DFT results

1. PtTeSe4 in #12, antimony-for-selenium substitution (2-fold site), 1 in 24: r2SCAN+D3(BJ) N(E) within ~0.4 eV of E_F 0.342 states/eV per atom
2. Zr3Co2PtAl3 in #189, rhodium-for-cobalt substitution, 1 in 6: HSE06 hybrid DFT (remark: doubtful: it relaxed to a cell whose proportions differ from the given one's by over 8%) N(E) within ~0.4 eV of E_F 0.287 states/eV per atom